DFT results

According to RPBE, YNi4B (P6/mmm) has an a-axis length of 5.0333 angstrom and a lattice parameter c of 7.0175 angstrom. At the GGA-PBEsol level, body-centered tetragonal In shows an a-axis length of 3.223 angstrom and a lattice parameter c of 4.921 angstrom. In the lab, In (I4/mmm) shows a = 3.25, c = 4.95 Å (tetragonal). According to r2SCAN meta-GGA, polar Pca2₁ ZrO2 containing Ca on 3.12% of cation sites together with compensating O-site vacancies on 1.56% of O sites (film orientation (111), +1% biaxial strain, Zr31CaO63 simulation cell, one quasi-random structure) (remark: not checked against measurements) has an a-axis lattice parameter of 5.311 angstrom, a lattice parameter b of 5.097 angstrom and a lattice constant c of 5.131 angstrom. At the DFT-LDA level, Ge-substituted rutile TiO2 (3 Ge_Ti per 8-f.u. cell) (one quasi-random cell, stress-free, space group C2/m, the ideal rutile cell's axes a ≤ b) (remark: not checked against measurements) shows a cell length a of 4.489 angstrom, a b of 4.489 angstrom, a lattice parameter c of 2.910 angstrom, a formula-unit volume of 29.33 Å³ and a maximum absolute deviation of the lattice angles α, β, γ from 90° of 0.2 °.